Calculated properties

[r2SCAN ΔSCF on r2SCAN+rVV10 geometries] NH-terminated TiN(111) (1 ML of NH on the sites of the next N layer), F atom (bonded to B; accepting an H bond from N; one of 3 alike) of intact adsorbed BF3, at a coverage of 1.08/nm² (remark: its lab check passed, but had no case like this; an idealized termination): BE(F 1s) relative to the Fermi edge with single-line experimental calibration = 685.76 eV
[HSE06 ΔSCF on r2SCAN+rVV10 geometries] hydroxylated monoclinic ZrO2(-111), with 4.5 bridging OH per nm², F atom (bonded to Zr of the surface) of intact adsorbed ClF3, coverage 0.75 per nm² (remark: its lab check passed, but had no case like this; at best metastable, as a reacted form is lower): BE(F 1s) relative to E_vac of the surface prior to adsorption (single-line experimental calibration) = 688.68 eV
[PBEsol ΔSCF on r2SCAN+rVV10 geometries] hydroxylated β-Ga2O3(010), with 5.8 terminal OH and 5.8 bridging OH per nm², F atom (in F5W; bonded to W; accepting an H bond from O; one of 4 alike) of the adsorbed product of the step O-H* + WF6 → O-WF5* + HF, coverage 0.73 per nm² (remark: its lab check passed, but had no case like this; the product may have lower forms): BE(F 1s) relative to E_vac of the surface prior to adsorption (single-line experimental calibration) = 690.92 eV
[r2SCAN ΔSCF on r2SCAN+rVV10 geometries] AlN(10-10) (clean surface), F atom (bonded to Al of the surface) of reacted BF3 (split into BF2 (on Al and N) and F (on Al)), at a coverage of 1.08/nm² (remark: its lab check passed, but had no case like this; other products may be lower): BE(F 1s) relative to E_vac of the surface prior to adsorption (single-line experimental calibration) = 689.23 eV